When RuO4 adsorbed on a full inhibitor layer of HCOOH (bound by HCOOH + OH* → CHO2* + H2O; 1.4 per nm²) on methylated amorphous SiO2 as a model for SiOCH, with 2.8 Si–CH3 nm⁻² and 1.4 OH nm⁻² (1.45 nm² of surface per supercell) is calculated with transition-state theory on rev-vdW-DF2//r2SCAN+rVV10 (remark: not checked against measurements; one patch of a glass that a learned potential made; the slab may have a lower form; with estimated vibrations), the activation energy for molecular desorption from the Arrhenius equation at 250 °C is 0.28 eV, the log10 of the rate constant for non-dissociative desorption in s⁻¹ at 150 °C is 12.0 and the log10 of the rate constant for non-dissociative desorption in s⁻¹ at 250 °C is 12.7. When tricarbonyl(trimethylenemethane)ruthenium adsorbed on β-Si3N4(0001) with 6.0 OH and 6.0 NH per nm² (1.50 nm² cell) is calculated with transition-state theory on r2SCAN+rVV10 (remark: not checked against measurements; the slab has a lower form), the activation energy for molecular desorption from the Arrhenius equation at 250 °C is 0.55 eV, the log10 of the frequency factor for molecular desorption in s⁻¹ at 250 °C is 17.3, the log10 of the rate constant for non-dissociative desorption in s⁻¹ at 150 °C is 10.7, the log10 of the rate constant for non-dissociative desorption in s⁻¹ at 250 °C is 12.0 and the log10 of the rate constant for non-dissociative desorption in s⁻¹ at 350 °C is 12.8. We ran transition-state theory on r2SCAN+rVV10 on (cyclopentadienyl)tris(dimethylamido)zirconium adsorbed on bare W(110) (1.13 nm² cell) (remark: crowded by its periodic images; the adsorbed molecule has a nearly broken bond) and found that its activation energy for molecular desorption from the Arrhenius equation at 250 °C is 4.39 eV, its log10 of the frequency factor for molecular desorption in s⁻¹ at 250 °C is 21.9, its log10 of the rate constant for non-dissociative desorption in s⁻¹ at 150 °C is -30.4, its log10 of the rate constant for non-dissociative desorption in s⁻¹ at 250 °C is -20.4, its log10 of the rate constant for non-dissociative desorption in s⁻¹ at 350 °C is -13.6 and its log10 of the rate constant for non-dissociative desorption in s⁻¹ at 450 °C is -8.8. We ran transition-state theory on optB88-vdW//r2SCAN+rVV10 on MoF6 adsorbed on bare ruthenium(0001) (1.01 nm² of surface per supercell) (remark: not checked against measurements) and found that its activation energy for molecular desorption from the Arrhenius equation at 250 °C is 1.52 eV, its log10 of the rate constant for non-dissociative desorption in s⁻¹ at 150 °C is -0.5, its log10 of the rate constant for non-dissociative desorption in s⁻¹ at 250 °C is 2.9, its log10 of the rate constant for non-dissociative desorption in s⁻¹ at 350 °C is 5.3 and its log10 of the rate constant for non-dissociative desorption in s⁻¹ at 450 °C is 6.9.